Computed values

We ran r2SCAN on InZnYCa (F-43m, No. 216) and found that its density of states at the Fermi level is 0.40 per eV per atom.
We ran r²SCAN+rVV10 on Ag2Cs2Cl5 (P4/mmm, No. 123) and found that its density of states at the Fermi level is 0.17 per eV per atom.
When SnRh2U2 (P4/mbm, No. 127) is calculated with r2SCAN, the density of states at the Fermi level is 1.03 per eV per atom.
When Ca2Pd4GeSi (P-3m1) is calculated with r2SCAN, the density of states at the Fermi level is 0.50 per eV per atom.
When Ti4C3As (P63/mmc, No. 194) is calculated with r2SCAN, the density of states at the Fermi level is 0.46 per eV per atom.
When Pd5Sr2Sb3 (Ibam, No. 72) is calculated with r2SCAN, the density of states at the Fermi level is 0.57 per eV per atom.
We ran r2SCAN on Ag2Mg9La3 (Immm, No. 71) and found that its density of states at the Fermi level is 0.75 per eV per atom.
When YCu11Si (C2/m) is calculated with r2SCAN, the density of states at the Fermi level is 0.34 per eV per atom.
When SrAgSi (P-6m2) is calculated with r2SCAN, the density of states at the Fermi level is 0.58 per eV per atom.
We ran r2SCAN on Pd3NiTe2 (Ibam, No. 72) and found that its density of states at the Fermi level is 0.67 per eV per atom.
We ran r2SCAN on Ir4RuCr (C2/m, No. 12) and found that its density of states at the Fermi level is 0.90 per eV per atom.
We ran r2SCAN on Sn3AlIn2Ni6 (Pmm2, No. 25) and found that its density of states at the Fermi level is 0.50 per eV per atom.
We ran r2SCAN on Ga4Pt2NiSr (R-3m, No. 166) and found that its density of states at the Fermi level is 0.31 per eV per atom.
We ran r2SCAN on Mn2Ni (Pnma) and found that its density of states at the Fermi level is 0.38 per eV per atom.
When AgNiY4 (F-43m, No. 216) is calculated with r2SCAN, the density of states at the Fermi level is 0.82 per eV per atom.
When YZrZn4 (Pmmm) is calculated with r2SCAN, the density of states at the Fermi level is 0.67 per eV per atom.